r²SCAN+D3(BJ) run on trigonal WTiMo2S8 [#156], neutral S vacancy (site 2 of 8), 36-atom supercell, referenced to the pure elements finished: E_f = 3.43 eV
r2SCAN run on hexagonal Ta3W2N5 [#187], neutral Ta antisite on the W site, 40-atom supercell, referenced to the pure elements finished: E_f = -2.73 eV
r2SCAN run on monoclinic MgMnBi2S4Br2 [#12], neutral Br vacancy, 30-atom supercell, referenced to the pure elements (remark: not the ground state) finished: E_f = 3.44 eV
rVV10 run on rhombohedral BaPb2I6 [#166], neutral Ba vacancy, 36-atom supercell, referenced to the pure elements finished: E_f = 7.06 eV
rMS-RPBEl run on Sr2Al7Si [P-4m2], neutral Al vacancy (site 4 of 5), 40-atom cell, from the pure elements (remark: doubtful: it includes the strain energy of another functional's geometry) finished: E_f = 0.43 eV
PET-OMat-S (machine-learned potential) run on rhombohedral ScHf2Fe9 [#166], neutral Hf vacancy, 36-atom supercell, referenced to the pure elements finished: E_f = 3.70 eV
PBEsol run on rhombohedral Sc2IrNi3 [#166], neutral Ni vacancy, 24-atom supercell, referenced to the pure elements finished: E_f = 2.14 eV
mBEEF run on orthorhombic In2Ga3AlAs6 [#25], neutral In antisite on the Ga site (site 2 of 2), 48-atom supercell, referenced to the pure elements (remark: doubtful: it includes the strain energy of another functional's geometry) finished: E_f = 0.29 eV